DFT results

InGaZnO4 in the amorphous state, 96 O atoms, quenched sample no. 7, free of defects
functional: r2SCAN
remark: not checked against measurements; a learned potential made the glass
width (standard deviation) of the distribution of initial-state 1s shifts over oxygen atoms: 0.39 eV
most negative O 1s core-level binding-energy shift from the average (initial-state approximation): -1.02 eV
maximum ΔEB(O 1s) (initial-state, relative to the atoms' mean): 0.81 eV